{"formula": "amorphous Si3N4 with 4.3 NH2 and 4.3 NH per nm²", "case": "reaction N-H* + Hf(NO3)4 → N-Hf(NO3)3* + HNO3 at a full inhibitor layer of acetylacetone (enol) (bound by Hacac + NH2* → C5H7O2* + NH3; 3.4 per nm²), 1.16 nm² cell", "xc": "optB88-vdW//r2SCAN+rVV10", "remark": "not checked against measurements; from a constrained structure, not a true saddle; its edge-sharing tetrahedra may be unusually reactive; one patch of a glass that a learned potential made; the slab has a lower form", "transition-state level, with the zero of energy at the separated reactants [eV]": 3.57, "activation barrier from the adsorbed state [eV]": 5.26, "TS energy on the inhibited surface relative to that on the uninhibited surface, each at its best site [eV]": 4.38}
{"formula": "Sc-doped polar orthorhombic (Pca2_1) Hf0.5Zr0.5O2 with Sc on 6.25% of cation sites, compensating vacancies on 1.56% and uncompensated vacancies on 1.56% of the O sites", "case": "stress-free, one quasi-random Hf15Zr15Sc2O62 cell, single domain, axis 1 the long one and 3 along the polarization as counted from fluorite", "xc": "r²SCAN", "remark": "not checked against measurements", "stiffness tensor element c11 [GPa]": 351, "stiffness tensor element c22 [GPa]": 384, "stiffness tensor element c33 [GPa]": 381, "stiffness tensor element c23 [GPa]": 127, "stiffness tensor element c13 [GPa]": 106, "stiffness tensor element c12 [GPa]": 138}
{"formula": "the reaction CH3* → CH2* + H* on Si-terminated ZrSi2(021) (axes c < a < b)", "xc": "r2SCAN+rVV10//rev-vdW-DF2", "remark": "not checked against measurements", "ΔE of reaction with adsorbates at infinite separation [eV]": 0.30}
{"formula": "the reaction RhCl(CO)2* → Rh(CO)2* + Cl* on Rh(111) precovered with 6.0 NH per nm²", "case": "1.01 nm² cell", "xc": "harmonic transition-state theory on rev-vdW-DF2", "remark": "this method missed its lab check on clean surfaces' barriers; the barrier may be too high, as the path starts above the reactants' lowest state; the saddle has no imaginary mode on a rigid slab; may be too fast, as any rise to the separated fragments isn't counted", "decadic logarithm of the reactive sticking coefficient at 300 °C in the absence of blocking by the layer": 0.0}